{"formula": "Ir3Pd", "sg": "Pmmn", "case": "on the lattice of Co3Pd", "xc": "PBEsol", "average DOS within approximately ±0.2 eV of the Fermi level [states/eV per atom]": 1.081, "G_VRH [GPa]": 260.9, "isotropic Young's modulus in the Voigt–Reuss–Hill (VRH) scheme [GPa]": 709.5, "VRH Poisson's ratio": 0.360, "polycrystalline longitudinal elastic wave velocity vl [km s⁻¹]": 6.973, "S-wave velocity of the polycrystalline material [km s⁻¹]": 3.262}
{"formula": "B20 CrGe", "sg": "P213", "case": "at 3 GPa", "xc": "PBEsol", "lattice parameter along the a axis [Å]": 4.675, "calculated density [g/cc]": 8.104, "average nearest-neighbor distance [Å]": 2.367, "shortest Cr–neighbor distance in the first coordination shell [Å]": 2.367, "longest Cr bond length in the first coordination shell [Å]": 2.868, "volume strain εV [%]": -1.635, "experiment": "CrGe (FeSi type (B20), P213) at ambient pressure: a = 4.789 Å"}
{"formula": "TaNb2WC4", "sg": "R3m", "case": "R3m order with 10% unlike pairs", "xc": "PBEsol", "remark": "doubtful", "relative energy vs. the R3m ordering with 20% heteroatomic pairs [meV per atom]": 10.56}
{"formula": "LiNbO3-type SnZnO3", "case": "+0.75% biaxial strain in the (11-20) plane", "xc": "r2SCAN", "directionally averaged hole effective mass (harmonic mean) [m_e]": 2.266, "E(ε) − E(0) [meV per atom]": 1.075, "average of the two in-plane principal stresses (tension taken as positive) [GPa]": 2.249}
{"formula": "orthorhombic Ru5IrTaTi", "sg": "Pmm2", "xc": "PBEsol", "ΘD (elastic) [K]": 436.0}
{"formula": "cubic MgCoRuZr", "sg": "F-43m", "xc": "MACE-MPA-0 (machine-learned potential)", "atomic volume [Å³/atom]": 15.7}
{"formula": "rhombohedral ScKSeTe", "sg": "R3m", "xc": "LDA", "E_form [eV per atom]": -1.55}
{"formula": "Ir2Pd2CoNi3Si4", "sg": "Fmm2", "case": "C2 order", "xc": "r2SCAN", "atomic volume [Å³/atom]": 12.3}